An O atom (in OH; bonded to H, and to 3 Mo of the surface; one of 2 alike) of reacted H2O2 (split into 2 × OH (on Mo)) on O(2×1)/Mo(110) with threefold-hollow adsorption at θ_O = 0.5 (adsorbate coverage of 0.89 per nm²) was studied in RPBE ΔSCF on r²SCAN+rVV10 geometries (remark: not checked against measurements; other products may be lower), where its core-level O 1s binding-energy shift (relative to O bonded to H and O in gaseous H2O2, after adding the adsorbate-free surface's work function) equals -3.86 eV. Within r²SCAN+rVV10, TiCl4 adsorbed on fluorinated monoclinic ZrO2(-111), with 18.0 F per nm² (coverage 0.75 per nm², intact) (remark: partly dissociated, with a bond stretched by over 18%; the surface is metastable, as it has a lower form; a bond of the surface opens) is found to have a net Bader charge on the adsorbate of 0.14 e and a vacuum level shift on adsorption of 0.29 eV. Within HSE06 on r²SCAN+rVV10 geometries, GaN in the NaCl (B1) structure containing 50% indium on the metal sites (σ = 0, single SQS configuration, Ga24In24N48) (remark: this method missed its lab check) is found to have a calculated band gap (counting any defect levels) of 1.65 eV. Within LAK on r²SCAN geometries, a Ga atom (bonded to 4 O; 3.34 Å from the defect) at an O vacancy holding two H (charge +2; as one H on metal and a hydroxyl; the missing O was bonded to 4 In; nearest metals In at 2.1 Å, In at 2.3 Å, In at 2.6 Å, In at 2.6 Å and In at 3.3 Å) in amorphous indium gallium zinc oxide with an atomic ratio of In:Ga:Zn = 4:2:3 (remark: such values missed their lab check; a learned potential made the glass) is found to have a quadrupole coupling C_Q of ⁷¹Ga of 20.3 MHz. dissociative electron ionisation of isolated CoCl(CO)3 (products: CoCl(CO)2, CO⁺, 2 e⁻) was studied in ωB97M-V//ωB97X-D3(BJ) (remark: not checked against measurements; a ground state's spin is unsure), where its thermochemical threshold energy at 0 K equals 15.03 eV. Within HSE06 on r²SCAN geometries, an In atom (bonded to 5 O at 2.05 to 2.51 Å) in amorphous InGaZnO4 of low density (4.75 g/cm³) (defect-free, quenched sample 1) (remark: such values missed their lab check, which had only other elements; a learned potential made the glass; the sign means little, as η is near 1) is found to have a quadrupole coupling C_Q of ¹¹⁵In of -146 MHz. gaseous GeMe(OH)2 (name: dihydroxo(methyl)germanium) was studied in ωB97M-V//ωB97X-D3(BJ) (remark: not checked against measurements), where its vertical ionization energy equals 8.09 eV, its adiabatic ionization energy equals 6.91 eV, its vertical electron affinity equals 1.09 eV, its adiabatic electron affinity equals 1.88 eV and its anion vertical detachment energy equals 2.50 eV. Within DFT-PBEsol, Fe in Im-3m, cubic (pure shear stress on the (110) plane in the [1-11] direction) (remark: functionals differ widely for this metal) is found to have a true shear stress (at 21% shear strain) of 9.30 GPa. W(NtBu)2(NMe2)2 adsorbed on Si(100)-(2×1), with one Cl on each dimer atom (molecularly adsorbed at 0.42 per nm²) was studied in RPBE-D3//r²SCAN+rVV10 (remark: not checked against measurements; the gap nearly closes, so it's sensitive to the cell and method), where its adsorption energy (negative if bound) equals -0.54 eV. The Zn_Si defect in alpha-Si3N4 (Wyckoff 6c, CN = 4 (N), d_avg = 1.73 Å) was studied in DFT-r2SCAN (remark: this charge state isn't settled), where its distance from the Zn atom to its nearest neighbour, N (charge -4) equals 1.92 Å and its displacement of the Zn atom from the lattice site (charge -4) equals 0.05 Å. MoO2Cl2 adsorbed on a full inhibitor layer of CF3COOH (bound by CF3COOH → C2O2F3* + ½ H2; 5.6 per nm²) on clean TiN (100) facet (1.78 nm² periodic slab model) was studied in rev-vdW-DF2//r²SCAN+rVV10 (remark: not checked against measurements), where its molecular adsorption energy (negative if bound) equals -0.21 eV. Within r²SCAN+rVV10, polar orthorhombic (Pca21) ZrO2 with In on 3.12% of the cation sites and Nb on 3.12% of the cation sites (σ = 0, single SQS configuration, Zr30InNbO64) is found to have a mean static permittivity (at fixed strain) of 25.4, a static permittivity along the long axis a (at fixed strain) of 21.7, a static permittivity along b (at fixed strain) of 27.3 and a static permittivity along the polar axis c (at fixed strain) of 27.1.